Simulation summary

clean m-HfO2(-111), N atom (bonded to 2 C and Si, and to Hf of the surface) of intact adsorbed SiH3(NiPr2), surface concentration Γ = 0.76 nm⁻² by r2SCAN on r2SCAN+rVV10 geometries (remark: at best metastable, as a reacted form is lower) -> Q_Bader of N (ground state) -1.42 e, Bader charge on N in the core-hole state, including the charge of the hole -1.28 e, increase in the adsorbate's Bader electron population with the core hole (an overestimate of the charge transfer) 0.20
AlN (aluminum nitride), pair made of Ga incorporated on the Al sublattice and a N monovacancy (Ga_{Al}–V_{N}), q = +3 by DFT (r2SCAN) -> q_Bader(N) averaged over 3 atoms 2.3 Å from the defect center -2.12 e, q_Bader(Al) averaged over 2 atoms 2.9 Å from the defect center 2.34 e, Bader partial charge q on one aluminum atom lying 3.0 Å from the defect center 2.42 e, Bader partial charge q on one aluminum atom lying 3.2 Å from the defect center 2.39 e, q_Bader(N) averaged over 2 atoms 3.3 Å from the defect center -2.40 e, q_Bader(Al) averaged over 2 atoms 3.6 Å from the defect center 2.41 e